We ran GGA-PBEsol on RhPdZnAl (P4mm) and found that its density of states within about 0.2 eV of the Fermi level is 0.304 states/eV per atom, its mean Fermi velocity is 5.949 10⁵ m/s, its shear modulus (Hill average) is 66.98 GPa, its Young's modulus (Hill average) is 179.5 GPa, its elastic constant C11 is 233.3 GPa and its elastic constant C12 is 170.1 GPa.

When infinite-layer CaCuO$_2$ (+2% uniaxial strain along [100]) is calculated with PBEsol+D3(BJ), the density of states within about 0.2 eV of the Fermi level is 0.180 states/eV per atom and the mean Fermi velocity is 6.589 10⁵ m/s.

When CaSn$_4$ (I4/mmm) is calculated with LDA, the density of states within about 0.2 eV of the Fermi level is 0.606 states/eV per atom.

When TeSe$_3$ (R$\bar{3}$c) is calculated with AM05+SOC (remark: doubtful), the density of states within about 0.2 eV of the Fermi level is 0.524 states/eV per atom.